Simulation summary

With DFT-PBEsol, we obtain for the (100) face of tetragonal Bi$_2$Pd (film thickness 6.7 Å) a D(E) averaged from about 0.2 eV below to about 0.2 eV above E$_F$ of 0.548 states/eV per atom.